First-principles data

- ScIn2AlN4 in P-42m, on the lattice of ScGa2AlN4: PBEsol electron effective mass 0.27 electron masses
- yavapaiite-type BaMoP2O8: PBE (remark: doubtful) density of states within about 0.4 eV of the Fermi level 0.232 states/eV per atom, spin polarisation near the Fermi level 99.49 %